{"compound": "KHI2", "space_group": "I4/mcm", "system": "(100) surface, 11.8 Å film", "method": "HSE06", "surface energy [J/m2]": 0.06}